According to ωB97M-V//r2SCAN+rVV10, α-cristobalite SiO₂(101) with 4.9 Si-CH₃ per nm² and adsorbed BCl₃ (0.61 intact molecules per nm²) (remark: not checked against measurements) has an adsorption energy (negative if bound) of -0.28 eV.

According to PBE0-D3(BJ), the gas-phase reaction YCp2(NCO) → YCp2 + NCO (remark: not checked against measurements) has a bond dissociation enthalpy at 298 K of 523.4 kJ/mol and a reaction entropy at 298 K and 1 bar of 155 J/(mol K).

At the transition-state theory on HSE06-D3(BJ)//r2SCAN+rVV10 level, the reaction GeH2* → Ge* + H2(g) (elimination from an adsorbed fragment; the group's H leaves with one of its own H atoms) bridging neighbouring atoms of two dimers in one row (Si and Si) on otherwise clean Si(001)-2×1 (2.36 nm² cell) (remark: not checked against measurements; a state with two lone dangling bonds may have a lower, spin-polarized form) shows a log10 of the rate constant of crossing the barrier in s⁻¹ (400 °C) of 0.6, a log10 of the rate constant of crossing the barrier in s⁻¹ (600 °C) of 3.6, a log10 of the rate constant of crossing the barrier in s⁻¹ (800 °C) of 5.5 and a log10 of the rate constant of crossing the barrier in s⁻¹ (1000 °C) of 6.8.

At the HSE06 hybrid DFT level, Mn replacing Si in beta-silicon nitride in P6₃/m (charge -1, spin 2, about Cs symmetry, nucleus: N with 2 Si at 1.67 Å and 1 Mn at 1.93 Å, 1.93 Å from the atom with the most spin, mean of 2 alike) shows a principal ¹⁴N hyperfine value (smallest in size) of 1.10 MHz, a principal ¹⁴N hyperfine value (middle in size) of 1.82 MHz, a principal ¹⁴N hyperfine value (largest in size) of 3.81 MHz and a core-polarization part of the isotropic ¹⁴N hyperfine coupling of -0.53 MHz.

At the B2GP-PLYP-D3(BJ)//ωB97X-D3(BJ) level, the gas-phase dissociative ionization e⁻ + HNEt2 → NEt2 + H⁺ + 2 e⁻ (parent molecule: diethylamine) (remark: this method's mean absolute error is over its lab check's limit) shows a thermochemical threshold energy at 0 K of 17.45 eV.

According to optB88-vdW//rev-vdW-DF2, surface decomposition of NH₃* to NH₂* + H* on the Al termination of Al₃Ta(110) (remark: the same calculation in rev-vdW-DF2 missed its lab check) has an activation barrier from the adsorbed reactant of 1.19 eV and an energy of the transition state relative to the gas-phase reactant of 0.33 eV.

According to r2SCAN meta-GGA, interstitially dissolved C at the (112)[11̄0] symmetric tilt boundary in C11b WSi₂ (energetically preferred interstitial position, 0.82 nm² of boundary area per solute atom) (remark: not checked against measurements) has a segregation energy from an interstitial site in bulk WSi2 (negative if bound) of -2.29 eV.

At the B2GP-PLYP-D3(BJ)//ωB97X-D3(BJ) level, gaseous InMe2(StBu) (name: (tert-butanethiolato)dimethylindium) (remark: not checked against measurements) shows a vertical ionization energy of 8.35 eV, an adiabatic ionization energy of 7.78 eV, an adiabatic electron affinity of 0.53 eV and an anion vertical detachment energy of 1.37 eV.

According to HSE06 hybrid DFT, Si replacing Zr paired with an interstitial H atom in baddeleyite (zirconium dioxide) (lowest-energy structure taken separately for each charge) (remark: not checked against measurements) has a change in formation energy at a hydrostatic volume change of -1.5% (charge -1, Fermi level at the valence band top) of 166 meV, a change in formation energy at a hydrostatic volume change of +1.5% (charge -1, Fermi level at the valence band top) of -143 meV, a change in formation energy at -2% biaxial strain in the (001) plane (charge -1, Fermi level at the valence band top) of 212 meV, a change in formation energy at +2% biaxial strain in the (001) plane (charge -1, Fermi level at the valence band top) of -249 meV, a change in formation energy at -1% strain under uniaxial stress along [100] (charge -1, Fermi level at the valence band top) of 94 meV and a change in formation energy at +1% strain under uniaxial stress along [100] (charge -1, Fermi level at the valence band top) of -97 meV.

At the transition-state theory on optB88-vdW//r2SCAN+rVV10 level, the reaction HfCp2Cl2 → Hf(C5H5)2Cl* + Cl* (HfCp2Cl2 = dichlorobis(cyclopentadienyl)hafnium) at a full inhibitor layer of (dimethylamino)trimethylsilane (bound by SiMe3(NMe2) → SiC5H14N* + ½ H2; 1.9 per nm²), less one molecule per cell, on bare Ru(0001) (1.57 nm² cell, gas at 10 Pa) (remark: not checked against measurements; from a constrained structure, not a true saddle; with estimated vibrations) shows a Arrhenius activation energy of the reaction from the adsorbed state (250 °C) of 0.33 eV, a log10 of the rate constant of the reaction from the adsorbed state in s⁻¹ (250 °C) of 10.0, a log10 of the reverse rate constant in s⁻¹ (250 °C) of 8.8 and a log10 of the forward rate per site in s⁻¹, ignoring the reverse reaction (250 °C) of 4.1.

At the transition-state theory on r2SCAN+rVV10 level, the reaction Ta-O + NH3 → Ta-NH2 + H-O of one molecule with one Ta-O bond in a-Ta₂O₅ (attack on Ta bonded to 6 O, cleaving one typical 2.07 Å bond to O that links 3 Ta, at 106° and 106° to that bond) (remark: not checked against measurements; a learned potential made the glass; other bonds change too; includes the molecule's move from another atom, where it may react more easily; rough, as the saddle's unstable mode wasn't resolved; the attacked bond doesn't fully break; a higher saddle may lie on the way; no tunnelling or back reaction) shows a log10 of the prefactor in s⁻¹ (including the zero-point term, 25 °C) of 14.8, a log10 of the prefactor in s⁻¹ (including the zero-point term, 400 °C) of 13.8 and a log10 of the prefactor in s⁻¹ (including the zero-point term, 900 °C) of 13.6.

At the HSE06 hybrid DFT level, Hf on Ti's site in free-standing monolayer TiS3 (remark: a lower bound, as the guest's own compounds aren't counted; not checked against measurements) shows a formation energy when neutral (Ti-rich, with Hf from hcp Hf) of -0.82 eV and a formation energy when neutral (S-rich, with Hf from hcp Hf) of -5.30 eV.